DFT results

HSE predicts that monoclinic Cl4Gd2S (space group C2/c) has a theoretical bandgap energy of 4.67 eV. When GeV3 (Pm-3n) is measured, the band gap is 0 eV (A15, a metal, no gap). r²SCAN predicts that A15 GeV3 has a theoretical bandgap energy of 0.00 eV.